DFT results

When the reaction O-H* + Hf(MeCp)2Me(OMe) → O-Hf(MeCp)2Me* + MeOH (Hf(MeCp)2Me(OMe) = methoxo(methyl)bis(methylcyclopentadienyl)hafnium) at a full inhibitor layer of (dimethylamino)trimethylsilane (bound by SiMe3(NMe2) + H* → SiC3H9* + C2H7N; 2.5 per nm²), less one molecule per cell, on amorphous HfO2 with 6.7 OH/nm² (1.19 nm² slab cell, gas phase at 10 Pa) is calculated with transition-state theory on r2SCAN+rVV10 (remark: not checked against measurements; one patch of a glass that a learned potential made; with estimated vibrations), the log10 of the prefactor of the reaction from the adsorbed state in s⁻¹ at 250 °C is 9.5 and the log10 of the rate constant from the adsorbed state in s⁻¹ at 250 °C is -5.3. We ran transition-state theory on r2SCAN+rVV10 on the reaction BuCN → C5H8N* + H* (by C-H scission, with the H going to the surface's N; BuCN = pentanenitrile) on bare TiN(100) (1.16 nm² cell, gas at 10 Pa) (remark: this method missed its lab check on sticking probabilities; with estimated vibrations) and found that its log10 of the prefactor of the reaction from the adsorbed state in s⁻¹ at 250 °C is 12.6 and its log10 of the rate constant from the adsorbed state in s⁻¹ at 250 °C is 3.1. We ran transition-state theory on r2SCAN+rVV10 on the reaction N-H* + MoO2Cl2 → N-MoO2Cl* + HCl at a full inhibitor layer of pivalic acid (bound by tBuCOOH + NH2* → C5H9O2* + NH3; 3.4 per nm²) on amorphous Si3N4, surface groups: 4.3 NH2/nm² + 4.3 NH/nm² (1.16 nm² slab cell, gas phase at 10 Pa) (remark: not checked against measurements; from a constrained structure, not a true saddle; its edge-sharing tetrahedra may be unusually reactive; one patch of a glass that a learned potential made; the slab has a lower form; with estimated vibrations) and found that its log10 of the prefactor of the reaction from the adsorbed state in s⁻¹ at 400 °C is 12.4 and its log10 of the rate constant from the adsorbed state in s⁻¹ at 400 °C is -12.3. When the reaction O-[C4H12NSi]* + MoO2Cl2 → O-MoOCl2(O[C4H12NSi])* at a full inhibitor layer of bis(dimethylamino)dimethylsilane (bound by SiMe2(NMe2)2 + H* → SiC4H12N* + C2H7N; 1.8 per nm²), less one molecule per cell, on amorphous Al2O3 with 7.2 OH/nm² (1.11 nm² slab cell, gas phase at 10 Pa) is calculated with transition-state theory on r2SCAN+rVV10 (remark: not checked against measurements; an unconfirmed saddle; one patch of a glass that a learned potential made; other bonds change too; the slab has a lower form; with estimated vibrations), the log10 of the prefactor of the reaction from the adsorbed state in s⁻¹ at 400 °C is 13.2 and the log10 of the rate constant from the adsorbed state in s⁻¹ at 400 °C is 4.1. When the reaction MeSH → CH3S* + H* (by C-H scission; MeSH = methanethiol) on bare Ru(0001) (1.01 nm² cell, gas at 10 Pa) is calculated with transition-state theory on r2SCAN+rVV10 (remark: this method missed its lab check on sticking probabilities; with estimated vibrations), the log10 of the prefactor of the reaction from the adsorbed state in s⁻¹ at 250 °C is 12.5 and the log10 of the rate constant from the adsorbed state in s⁻¹ at 250 °C is 7.7. We ran transition-state theory on r2SCAN+rVV10 on the reaction O-H* + MoCl5 → O-MoCl4* + HCl at a full inhibitor layer of butylphosphonic acid (bound by BuPO3H2 + OH* → PC4H10O3* + H2O; 4.5 per nm²), less one molecule per cell, on hydroxylated monoclinic ZrO2(-111) with 4.5 bridging OH nm⁻² (1.33 nm² slab cell, gas phase at 10 Pa) (remark: not checked against measurements; an unconfirmed saddle; the reference layer relaxed to a lower form; with estimated vibrations) and found that its log10 of the prefactor of the reaction from the adsorbed state in s⁻¹ at 400 °C is 12.4 and its log10 of the rate constant from the adsorbed state in s⁻¹ at 400 °C is 1.8. When the reaction [CH3O3S]* + HfCp(NMe2)3 → NMe2* + [CH3O3S]Hf(C5H5)(NMe2)2* (HfCp(NMe2)3 = (cyclopentadienyl)tris(dimethylamido)hafnium) at a full inhibitor layer of methanesulfonic acid (bound by MeSO3H → CH3SO3* + ½ H2; 5.4 per nm²), less one molecule per cell, on bare Cu(111) surface (1.48 nm² slab cell, gas phase at 10 Pa) is calculated with transition-state theory on r2SCAN+rVV10 (remark: not checked against measurements; an unconfirmed saddle; the reference layer relaxed to a lower form; with estimated vibrations), the log10 of the prefactor of the reaction from the adsorbed state in s⁻¹ at 250 °C is 12.7 and the log10 of the rate constant from the adsorbed state in s⁻¹ at 250 °C is -0.3. When the reaction [C11H19O2]* + Hf(NMe2)4 → NMe2* + [C11H19O2]Hf(NMe2)3* (Hf(NMe2)4 = tetrakis(dimethylamido)hafnium) at a full inhibitor layer of 2,2,6,6-tetramethyl-3,5-heptanedione (enol) (bound by Hthd + OH* → C11H19O2* + H2O; 1.4 per nm²), less one molecule per cell, on amorphous SiO2 with 4.1 OH/nm² (1.45 nm² slab cell, gas phase at 10 Pa) is calculated with transition-state theory on r2SCAN+rVV10 (remark: not checked against measurements; from a constrained structure, not a true saddle; one patch of a glass that a learned potential made; the slab has a lower form; with estimated vibrations), the log10 of the prefactor of the reaction from the adsorbed state in s⁻¹ at 250 °C is 13.1 and the log10 of the rate constant from the adsorbed state in s⁻¹ at 250 °C is -6.4.